Computed values

Calculations on the band of the O-H stretch of weakly hydrogen-bonded OH bonded to Si (the 3rd highest in wavenumber of 3 such; one mode per cell) at the reacting site after the step O-H* + HfCp2Cl2 → O-Hf(C5H5)2Cl* + HCl on hydroxylated α-cristobalite SiO$_{2}$(101) (single silanols, 4.9 OH/nm²) (cell covering 1.6 square nanometres) with r2SCAN+rVV10 (remark: such values missed their lab check in r2SCAN+rVV10; the product may have lower forms) yield an ω$_{harm}$ of 3674 cm-1 and a harmonic wavenumber after deuteration (H → D) of 2677 cm-1.